crystal	system	theory	remark	energy change of the reaction (products minus reactants) [eV]
unsaturated bond on a Ga atom bonded to three N atoms, close to the interface of SiO$_{2}$ on the polar faces of GaN	0.7 Å into the GaN from interface 1, the Ga face, (0001), of GaN against SiO2, total charge 0, reaction: among the atoms of Ga-Cl + H2O, a step that breaks Ga-O, Ga-O and Ga-Cl and forms Ga-Cl, Ga-O and Ga-O	RPBE	one path at one site in one model; not checked against measurements	-0.28
a regular Si-Si bond near the interface of SiO2 on Si(001) (model 3)	1.6 Å into the Si from interface 1, total charge 0, reaction: Si-Si + HCl → Si-Cl + H-Si	r2SCAN+rVV10	one path at one site in one model; not checked against measurements	0.48
a Ge dangling bond (backed by two Ge and one Si) near the interface of SiO2 on relaxed Si0.25Ge0.75(001)	0.5 Å into the Si0.25Ge0.75 from interface 2, total charge +1, reaction: Ge-H → bare Ge + H in a nearby bond	HISS	one path at one site in one model; a carrier stays in the bands, so the reacting atoms have another charge; the same calculation in HSE06 missed its lab check	1.60
Si dangling bond with two Si and one O back bonds near the Si(001)/Al$_{2}$O$_{3}$ interface	0.6 Å into the Si from interface 2, the lower (001) face of Si against Al2O3, total charge 0, reaction: Si• + HCl → Si-Cl + H	r2SCAN	one path at one site in one model; the released atom ends up bonded, not free; an end point may not be fully relaxed; the path dips below its start; the path dips below its end; not checked against measurements	-1.21
regular Al–O bond near the Al$_{2}$O$_{3}$/Ge(001) interface	0.9 Å into the amorphous Al2O3 from interface 1, the upper (001) face of Ge against Al2O3, total charge 0, reaction: Al-O + HF → Al-F + H-O	RPBE	one path at one site in one model; the end is hardly a minimum; not checked against measurements	1.03
O-Hf3 dangling bond near the amorphous-HfO$_{2}$/monolayer-WS$_{2}$ heterointerface	1.8 Å into the amorphous HfO2 from interface 1, total charge 0, reaction: O-H + H′2 → O-H′ + HH′	r2SCAN+rVV10	one path at one site in one model; an end point may not be fully relaxed; the path dips below its end; not checked against measurements	0.00
regular Si-N bond near the interface of nitrided SiO$_{2}$ on the polar faces of 4H-SiC	0.3 Å into the amorphous SiO2 from interface 1, the Si face, (0001), of 4H-SiC against nitrided SiO2, total charge 0, reaction: Si-N + NH3 → Si-NH2 + H-N	HSE06	one path at one site in one model; not checked against measurements	2.27
unsaturated bond on a Ga atom bonded to three N atoms, close to the interface of SiO$_{2}$ on the polar faces of Al$_{0.25}$Ga$_{0.75}$N	0.6 Å into the Al0.25Ga0.75N from interface 1, the metal face, (0001), of Al0.25Ga0.75N against SiO2, total charge 0, reaction: among the atoms of Ga• + HCl, a step that breaks Ga-Cl, Ga-H, Ga-O and Cl-H and forms Al-Cl and O-H	r2SCAN+rVV10	one path at one site in one model; may include a change elsewhere in the stack; not checked against measurements	-0.93